Formula; Symmetry; Case; Method; Result
β-lithium metatitanate; C2/c; +2% biaxial strain parallel to (100); rigid-ion Morse (force field); "strain energy 3.624 meV per atom; average in-plane stress (tensile positive) 3.003 GPa"
GeSiO4; Cmmm; +2% [010] uniaxial strain; PET-OMat-S (machine-learned potential); "strain energy 4.387 meV per atom; longitudinal stress in uniaxial tension (+) or compression (−) 7.724 GPa"